DFT results

With harmonic transition-state theory on optB88-vdW//rev-vdW-DF2, we obtain for the Rh(100) surface reaction cyclo[CH₂CH₂CH₂CHCH₂CH₂CHCH]* → 1,5-cyclooctadiene* + H* (cod: 1,5-cyclooctadiene) (remark: the same calculation in rev-vdW-DF2 missed its lab check on barriers) a log10 of the rate constant of the forward reaction in s⁻¹ at 200 °C of 9.1, a log10 of the rate constant of the forward reaction in s⁻¹ at 300 °C of 9.8, a log10 of the rate constant of the forward reaction in s⁻¹ at 400 °C of 10.4 and a log10 k_b (s⁻¹ per site, unit coverages) at 300 °C of 5.9. Calculations on the reaction O-H* + SnI4 → O-SnI3* + HI (first ligand exchange) on hydroxylated m-HfO₂(1̄11) surface with 2.3 nm⁻² terminal and 2.3 nm⁻² bridging OH (slab area 1.31 nm² per cell) with r2SCAN+rVV10 yield a newly formed Sn–O bond distance in the final state of 2.35 Å. Calculations on an N atom (in NH2; bonded to 2 H, and to 2 Cu of the surface) of the adsorbed product of the step NH3 → NH2* + H* (NH3 dissociates at a bond to H) on pristine copper (110) substrate (0.93 nm⁻² coverage) with r2SCAN ΔSCF on r2SCAN+rVV10 geometries (remark: the product may have lower forms) yield a N 1s binding energy (referenced to the Fermi level, calibrated to one measured line) of 397.56 eV. With HISS, we obtain for an Al vacancy near the heterointerface of Al₀.₅Ga₀.₅N grown pseudomorphically on GaN(0001) (d = 1.6 Å from interface 1 into Al₀.₅Ga₀.₅N, the Ga face (0001) of GaN against Al₀.₅Ga₀.₅N, 4-fold N coordination) (remark: one site in one model; the defect moves or rebonds away from this site; the same calculation in HSE06 missed its lab check) an effective electron correlation energy, U_eff, of the defect in charge state +3 of 0.95 eV. Calculations on Na on the Al site in ordered In₀.₂₅Al₀.₇₅P in P4̄3m, No. 215 (atomically ordered alloy) with DD-RSH-CAM yield a nearest-neighbour distance d_NN of Na (neighbour: P), charge -1 of 2.61 Å, an off-centre displacement of the Na atom at charge -1 of 0.19 Å, a nearest-neighbour distance d_NN of Na (neighbour: P), charge -2 of 2.60 Å and an off-centre displacement of the Na atom at charge -2 of 0.03 Å. With DD-PBE0 on HSE06 geometries, we obtain for a complex of a N vacancy and Ge on the Al site in AlN (charge -3, spin 1/2, about Cs symmetry, nucleus: Al with 4 N at 1.81 to 1.94 Å, 3.27 Å from the atom with the most spin, mean of 2 alike) (remark: the isotropic part lacks core polarization) a ²⁷Al Fermi contact coupling A_iso of -4.50 MHz and a ²⁷Al dipolar hyperfine coupling b (A_∥ = a_iso + 2b) of 0.22 MHz. With HSE06-D3(BJ)//r2SCAN+rVV10, we obtain for the reaction O-H* + Ga(NEt2)3 → O-Ga(NEt2)2* + HNEt2 (first ligand exchange) on hydroxyl-covered β-Ga₂O₃(010) surface bearing 5.8 terminal and 5.8 bridging OH groups nm⁻² (periodic surface cell, 1.37 nm²) (remark: not checked against measurements; other bonds change too) a reaction energy from separated reactants to separated products of 0.00 eV and a product desorption energy of 1.64 eV. Calculations on an O atom (bonded to 1 Ga and 2 Zn; 3.11 Å from the defect) at an O vacancy (charge 0; the missing O was bonded to 1 Ga and 2 Zn; nearest metals Ga at 1.5 Å, Zn at 1.6 Å, Zn at 1.7 Å, Zn at 3.5 Å and Zn at 3.6 Å) in a-GaZnO (Ga:Zn = 1:1) with DFT (r2SCAN) (remark: not checked against measurements; a learned potential made the glass; with the core hole its sign may differ) yield an initial-state ΔBE(O 1s) vs. the O mean in the defect-free film of -0.10 eV and an initial-state oxygen 1s core-electron binding energy minus that of the same atom without the defect of -0.01 eV. Calculations on an O atom (bonded to 3 In and 1 Zn; 3.11 Å from the defect) at an O vacancy (charge +2; the missing O was bonded to 2 In and 2 Zn; nearest metals In at 2.4 Å, In at 2.5 Å, Zn at 2.6 Å, Zn at 2.6 Å and Zn at 3.4 Å) in a-InZnO (In:Zn = 1:5) with DFT (r2SCAN) (remark: such values missed their lab check; a learned potential made the glass; the sign means little, as η is near 1) yield a C_Q (e²qQ/h) of ¹⁷O of 2.38 MHz and a quadrupolar asymmetry parameter η_Q of 0.98. With DFT (r2SCAN), we obtain for a freestanding 0.8 nm (100) film of Al₂Cu in I4/mcm, No. 140 (ordered nitrogen adsorption at 3.5 atoms/nm² on the upper face of a slab of 8 atomic planes, each side ending in Al initially 1.09 Å from the Al plane beneath, conduction along [001] at 300 K) (remark: not checked against measurements; partly reconstructed from the ideal cut) a ballistic conductance normalised to width of 5.41 G₀/nm, a Sharvin conductance per unit area of 0.524 ×10¹⁵ S/m², an area-normalized ballistic conductance relative to bulk of 0.470, a ratio of electrical conductivity to that of the bulk for a common constant relaxation time of 0.229 and a ballistic conductance normalized to the clean-film value in the same crystallographic direction of 0.661. Calculations on Al(N(CH3)2)(Me-amd) adsorbed on Al/Ru-terminated RuAl(110) (Me-amd: N,N'-dimethylacetamidinate) with r2SCAN+rVV10//rev-vdW-DF2 (remark: the same calculation in rev-vdW-DF2 missed its lab check; the slab's lower magnetic state isn't used) yield a formation energy referenced to solid Al and gas-phase CH₄, NH₃ and H₂ of 3.05 eV. Calculations on a V_O+NH defect near the interface of a-Al₂O₃ on β-Ga₂O₃(2̄01) (a-Al₂O₃ side of interface 1, d = 1.1 Å) with hybrid DFT (HSE06) (remark: one site in one model; the passivant doesn't stay bonded at the defect) yield a net spin moment of the cell at charge +3 of 1 μB and a largest atomic Hirshfeld spin population, on N, charge state +3 of 0.58 μB. Calculations on an intermediate of the gas-phase ligand exchange Cu(hfac)(cod) + AlH3 → CuH(cod) + AlH2(hfac) (singlet, with both the old and the new bonds; cod: 1,5-cyclooctadiene, hfac: hexafluoroacetylacetonate) with ωB97X-D3(BJ) yield a length of the Cu–O bond that is cleaved in the reaction of 2.05 Å, a Mayer bond order (MBO) of the Cu–O bond cleaved during the reaction of 0.29, a length of the Al–H bond that is cleaved in the reaction of 1.70 Å, a Mayer bond order (MBO) of the Al–H bond cleaved during the reaction of 0.53, a Cu–H distance (bond formed in the reaction) of 1.62 Å and a Cu-H Mayer bond order (bond formed by the reaction) of 0.46. Calculations on one Re atom on free-standing monolayer 1H-MoTe2 with one Mo vacancy (at the transition state for passing through) with r2SCAN+rVV10 yield an atom–sheet distance, measured from the sheet's mid-plane of 1.46 Å, a Bader partial charge of rhenium of 0.09 e, a Hirshfeld spin population of Re, N↑ − N↓ of 0.08 μB, a M_tot of 1 μB, a closest Re–Mo distance of 2.38 Å and a closest Re–Te distance of 2.49 Å. With transition-state theory on r2SCAN+rVV10, we obtain for the reaction Si-O + H2S → Si-SH + H-O of one molecule with one Si-O bond in porous carbon-doped oxide (SiCOH) with a methyl-to-silicon ratio of 2:3 (Si₂₇C₁₈O₄₅H₅₄ supercell) (one bond selected for low E_TS, r = 1.61 Å, CN(attacked Si) = 4 O, CN(leaving O) = 2 Si, θ(Si–O–Si) = 146°) (remark: not checked against measurements; the glass is a bond-switching model; rough, as the saddle's unstable mode wasn't resolved; no tunnelling or back reaction) a log10 of the pre-exponential factor in s⁻¹ at 900 °C, including the zero-point contribution of 10.1. Calculations on Ar trapped at a vacancy in Al in Fm-3m with r2SCAN+rVV10 on rescaled r2SCAN geometries (remark: not checked against measurements; the small cell strains the interstitial, raising its energy) yield a log10 of the vacancy concentration per host atom required to trap 50% of the Ar at 100 °C of -51.0, a log10 of the vacancy concentration per host atom required to trap 50% of the Ar at 400 °C of -27.8 and a log10 of the vacancy concentration per host atom required to trap 50% of the Ar at 800 °C of -17.1. Calculations on Rh migration by the interstitial mechanism in MoSi2 in I4/mmm with PBEsol on r2SCAN geometries (remark: not checked against measurements) yield an activation energy for migration within the (001) plane of 3.05 eV and an upper bound on the migration barrier for three-dimensional diffusion of 3.55 eV. With transition-state theory on PBEsol with r2SCAN+rVV10's prefactor, we obtain for one adsorbed Hf atom on an Os(0001) substrate (remark: the same calculation in r2SCAN+rVV10 missed its lab check on barriers) an adatom hop rate per path along the easy diffusion direction at 25 °C of 69000 s⁻¹, an adatom hop rate per path along the easy diffusion direction at 100 °C of 2.2e+06 s⁻¹, an adatom hop rate per path along the easy diffusion direction at 250 °C of 1.1e+08 s⁻¹ and an adatom hop rate per path along the easy diffusion direction at 400 °C of 9.8e+08 s⁻¹. Calculations on the gas-phase oxidative addition MoCp2 + GeH4 → MoH(GeH3)Cp2 with transition-state theory with Eckart tunneling on PW6B95-D3(BJ)//ωB97X-D3(BJ) (remark: the same calculation in ωB97M-V missed its lab check on rates; spin-contaminated; needs a change of spin, so may be far slower; another path, which needs no crossing of spins, may set the rate; may be far slower at low pressure) yield a log10 of the HPL rate coefficient (cm³ molecule⁻¹ s⁻¹) on the singlet PES at 100 °C of -16.2, a log10 of the HPL rate coefficient (cm³ molecule⁻¹ s⁻¹) on the singlet PES at 200 °C of -15.5, a log10 of the HPL rate coefficient (cm³ molecule⁻¹ s⁻¹) on the singlet PES at 300 °C of -14.9 and a log10 of the HPL rate coefficient (cm³ molecule⁻¹ s⁻¹) on the singlet PES at 400 °C of -14.6. Calculations on an O atom (bonded to 1 Ga and 2 Zn; 2.67 Å from the defect) at an O vacancy (charge 0; the missing O was bonded to 2 Ga and 1 Zn; nearest metals Ga at 1.3 Å, Ga at 1.5 Å, Zn at 2.6 Å, Zn at 3.1 Å and Zn at 3.1 Å) in a-GaZnO (Ga:Zn = 1:5) with DFT (r2SCAN) (remark: not checked against measurements; a learned potential made the glass; with the core hole its sign may differ) yield an initial-state ΔBE(O 1s) vs. the O mean in the defect-free film of -0.73 eV and an initial-state oxygen 1s core-electron binding energy minus that of the same atom without the defect of -0.38 eV. Calculations on calcium and tungsten co-doped ZrO₂, monoclinic P21/c polymorph, 6.25% and 6.25% of cation sites respectively (no applied stress, one SQS realization with cell contents Zr₂₈Ca₂W₂O₆₄) with r2SCAN+rVV10 (remark: not checked against measurements) yield an energy difference from the polar Pca2_1 phase, E − E(Pca2_1) of -23.6 meV per formula unit. With rev-vdW-DF2, we obtain for the reaction SiCl3OCH(CH2N(CH3)2)(CH3)* → SiCl2OCH(CH2N(CH3)2)(CH3)* + Cl* on Ni/Si-terminated NiSi(010) (axes b < a < c) (remark: the surface itself rearranges; it probably has a faster way to split; DFT didn't follow the whole path) a stretched Si-Cl bond length in the TS geometry (bond breaking) of 2.18 Å, an absolute value of the transition-state imaginary frequency, frozen slab of 93 cm^-1, a transition-state net Bader charge of the adsorbate of -0.33 e and a ΔE_ZPE‡ for the forward reaction of -0.02 eV. With DD-r2SCAN, we obtain for a complex of Si on the Zn site and Li on the Zn site in ZnO (lowest-energy structure taken separately for each charge) (remark: not checked against measurements) a minimum eigenvalue of the elastic dipole tensor P(q = +1), electron chemical potential at the VBM (positive for a defect that expands the host) of -5.6 eV, a middle eigenvalue of the elastic dipole tensor, charge state +1, E_F at the valence band maximum (positive for lattice expansion) of -4.6 eV and a maximum principal elastic dipole, charge +1, E_F − E_VBM = 0 (positive for expansion) of -3.6 eV. Calculations on a complex of an O vacancy and Ga on the Zr site in baddeleyite (ZrO₂) (charge -3, on the O site with 3 Zr at 2.05 to 2.16 Å, atom: O with 1 Ga at 1.89 Å and 2 Zr at 2.07 to 2.16 Å, 1.9 Å from the defect) with DFT (r2SCAN) yield an O Bader charge q (ground state) of -1.30 e and an O Bader charge variation ΔQ with respect to the perfect lattice of 0.00 e. With HSE06 on r2SCAN geometries, we obtain for a Zn atom (bonded to 4 O; 3.89 Å from the defect) (the lower in coupling of 2 such) at an O vacancy with one H 4.2 Å away (charge -1; as H on metal; the missing O was bonded to 1 In and 3 Zn; the metals nearest to the vacant site are Ga at 1.5 Å, In at 1.8 Å, Zn at 2.5 Å, Zn at 2.6 Å and Zn at 3.3 Å) in amorphous indium gallium zinc oxide with an atomic ratio of In:Ga:Zn = 1:1:4 (remark: such values missed their lab check; a learned potential made the glass; metals trap two of the electrons, and in HSE06 such forms are almost never as stable as charge +1) a ⁶⁷Zn quadrupole coupling C_Q (eQV_zz/h) of -23.6 MHz. With r2SCAN+rVV10, we obtain for a 6-atom Co cluster on α-cristobalite SiO2(101) with 4.9 Cl per nm² (remark: this method missed its lab check; reactions weren't searched for, so a lower one may exist) a relative energy of the surface-bond-cleaving geometry versus the lowest-lying intact geometry of -3.27 eV. Calculations on a Mo atom (bonded to 5 S at 2.38 to 2.39 Å and 1 Cl at 2.45 Å; bonded to the added Cl; 3.1 Å into the monolayer MoS2 from the other interface) at Cl on S's site with added H (charge +2; 0.6 Å into the monolayer MoS2 from the interface) in a stack of amorphous HfO2 on monolayer MoS2 with PBEsol ΔSCF on HSE06+D3(BJ) geometries (remark: atoms' shifts narrowly missed their lab check; one small model of the interface) yield a defect-induced shift in the Mo 3d binding energy of the same atom of 0.56 eV, a Mo 3d binding-energy shift excluding final-state screening, vs. the same atom with no defect of 0.66 eV and a final-state component of the Mo 3d CLS vs. the same atom in the defect-free cell of -0.10 eV. Calculations on the reactant complex of the gas-phase ligand exchange Co(CH2CHCH2)(CO)3 + Al(C2H5)3 → Co(C2H5)(CO)3 + Al(CH2CHCH2)(C2H5)2 (singlet) with r2SCAN-D4//ωB97X-D3(BJ) (remark: not checked against measurements) yield a relative enthalpy ΔH at 298 K (isolated reactants taken as zero) of -23.7 kJ mol⁻¹. Calculations on Rh on the W site in WO₃ in P2₁/c, No. 14 (μ_i = μ_i(pure element) for every species) with rev-vdW-DF2 with HSE06 band edges (remark: not checked against measurements) yield a defect formation energy with E_F halfway between the VBM and CBM of 8.30 eV and a thermodynamically stable charge state at E_F = E_VBM + E_g/2 of -1 e. With ωB97M-V//ωB97X-D3(BJ), we obtain for the reactant complex of the gas-phase abstraction Sc(Me-amd)3 + OH → Sc(CH3NC(CH3)NCH2)(Me-amd)2 + H2O (doublet; Me-amd: N,N'-dimethylacetamidinate) (remark: not checked against measurements) a relative enthalpy ΔH at 298 K (isolated reactants taken as zero) of -141.4 kJ mol⁻¹. With DFT (r2SCAN), we obtain for an O atom (bonded to 4 In; 3.23 Å from the defect) at an O vacancy (charge 0; the missing O was bonded to 4 In; nearest metals In at 1.9 Å, In at 2.2 Å, In at 2.3 Å, In at 2.7 Å and In at 3.9 Å) in amorphous indium gallium zinc oxide with an atomic ratio of In:Ga:Zn = 4:1:1 (remark: not checked against measurements; a learned potential made the glass; with the core hole its sign may differ) an initial-state ΔBE(O 1s) vs. the O mean in the defect-free film of 0.07 eV and an initial-state oxygen 1s core-electron binding energy minus that of the same atom without the defect of 0.08 eV. With TASK, we obtain for a Si dangling bond (backed by one Ge, one O and one Si) with Sb in place of the Si near the interface of HfO2/SiO2 on Si0.5Ge0.5(001) strained to Si (0.6 Å into Si₀.₅Ge₀.₅ from interface 1 (top (001) face of Si₀.₅Ge₀.₅, in contact with SiO₂)) (remark: one site in one model; one charge is only metastable; the same calculation in HSE06 missed its lab check) a defect transition level (0/-2) above E_V of Si₀.₅Ge₀.₅ of 0.82 eV and a defect transition level (-1/-2) above E_V of Si₀.₅Ge₀.₅ of 0.94 eV.